{"compound": "InN (P63mc) with Si on 6.25% of the In sites (2.0×10²¹ cm⁻³)", "system": "periodic array of neutral dopants, at the undoped r2SCAN lattice, no spin-orbit coupling", "method": "DFT (r2SCAN)", "remark": "the same calculation in HSE06 missed its lab check", "optical effective mass along the c axis (undoped host, rigid bands, same electron concentration) [m₀]": 0.549, "optical effective mass perpendicular to the c axis (undoped host, rigid bands, same electron concentration) [m₀]": 0.590}
{"compound": "rutile GeO₂ (P42/mnm) doped with F on 2.08% of the O sites (1.5×10²¹ cm⁻³)", "system": "neutral dopants on a regular lattice, r2SCAN cell of the dopant-free crystal, SOC off", "method": "HSE06 on r2SCAN geometries", "remark": "this method missed its lab check", "optical effective mass along the c axis (undoped host, rigid bands, same electron concentration) [m₀]": 0.408, "optical effective mass perpendicular to the c axis (undoped host, rigid bands, same electron concentration) [m₀]": 0.510}
{"compound": "As-substituted γ-InSe (R3m, 3.12% As on the Se site, 5.3×10²⁰ cm⁻³)", "system": "bulk van der Waals crystal, ordered neutral dopants on the site next to 3 In in the layer's lower half along z, lattice fixed at undoped-host r2SCAN+rVV10 values, 3m site, without spin-orbit coupling", "method": "TASK on r2SCAN+rVV10 geometries", "remark": "the same calculation in HSE06 missed its lab check; another form is close in energy, and other methods may prefer it", "hole optical effective mass along c from the rigid bands of the pristine host at equal carrier density [m₀]": 0.273, "optical mass for E ⊥ c in the rigid-band model of the undoped crystal at matched hole density [m₀]": 1.32}
{"compound": "anatase TiO2 (I41/amd) with Sb on 3.12% of the Ti sites (9.1×10²⁰ cm⁻³)", "system": "periodic array of neutral dopants, at the undoped r2SCAN lattice, no spin-orbit coupling", "method": "TASK on r2SCAN geometries", "remark": "the same calculation in HSE06 missed its lab check", "optical effective mass along the c axis (undoped host, rigid bands, same electron concentration) [m₀]": 6.26, "optical effective mass perpendicular to the c axis (undoped host, rigid bands, same electron concentration) [m₀]": 0.638}
{"compound": "Zn2SnO4 (P4122) with Ti on 3.12% of the Zn sites (7.7×10²⁰ cm⁻³)", "system": "periodic array of neutral dopants, site beside 6 O, at the undoped r2SCAN lattice, no spin-orbit coupling", "method": "DFT (r2SCAN)", "remark": "the same calculation in HSE06 missed its lab check", "optical effective mass along the c axis (undoped host, rigid bands, same electron concentration) [m₀]": 0.403, "optical effective mass perpendicular to the c axis (undoped host, rigid bands, same electron concentration) [m₀]": 0.397}
{"compound": "heavily chlorine-doped GaN (P63mc, 2.78% of the nitrogen replaced, 1.2×10²¹ dopant atoms/cm³)", "system": "neutral dopants on a regular lattice, r2SCAN cell of the dopant-free crystal, SOC off", "method": "LAK on r2SCAN geometries", "remark": "the same calculation in HSE06 missed its lab check", "optical effective mass along the c axis (undoped host, rigid bands, same electron concentration) [m₀]": 0.554, "optical effective mass perpendicular to the c axis (undoped host, rigid bands, same electron concentration) [m₀]": 0.618}
{"compound": "α-Ga2O3 (R-3c) with Ge on 1.56% of the Ga sites (6.5×10²⁰ cm⁻³)", "system": "periodic array of neutral dopants, at the undoped r2SCAN lattice, no spin-orbit coupling", "method": "TASK on r2SCAN geometries", "remark": "the same calculation in HSE06 missed its lab check", "optical effective mass along the c axis (undoped host, rigid bands, same electron concentration) [m₀]": 0.401, "optical effective mass perpendicular to the c axis (undoped host, rigid bands, same electron concentration) [m₀]": 0.382}
{"compound": "heavily arsenic-doped ZnO (P63mc, 2.78% of the zinc replaced, 1.2×10²¹ dopant atoms/cm³)", "system": "q = 0 dopants in a periodic supercell, undoped-host r2SCAN lattice parameters, site symmetry Cs, scalar-relativistic", "method": "HSE06 on r2SCAN geometries", "remark": "this method missed its lab check; another form is close in energy, and other methods may prefer it", "optical effective mass along the c axis (undoped host, rigid bands, same electron concentration) [m₀]": 0.435, "optical effective mass perpendicular to the c axis (undoped host, rigid bands, same electron concentration) [m₀]": 0.453}
{"compound": "wurtzite CdSe (P63mc) with Cl on 1.39% of the Se sites (2.4×10²⁰ cm⁻³)", "system": "periodic array of neutral dopants, at the undoped r2SCAN+rVV10 lattice, no spin-orbit coupling", "method": "LAK on r2SCAN geometries", "remark": "the same calculation in HSE06 missed its lab check", "optical effective mass along the c axis (undoped host, rigid bands, same electron concentration) [m₀]": 0.252, "optical effective mass perpendicular to the c axis (undoped host, rigid bands, same electron concentration) [m₀]": 0.278}
{"compound": "Ta-doped ZnO (P63mc, 1.39% of Zn sites substituted, 5.9×10²⁰ cm⁻³)", "system": "neutral dopants in a periodic supercell, lattice constants fixed at the undoped r2SCAN values, 3m site symmetry, without SOC", "method": "DFT (r2SCAN)", "remark": "the same calculation in HSE06 missed its lab check; another form is close in energy, and other methods may prefer it", "optical effective mass along the c axis (undoped host, rigid bands, same electron concentration) [m₀]": 0.385, "optical effective mass perpendicular to the c axis (undoped host, rigid bands, same electron concentration) [m₀]": 0.401}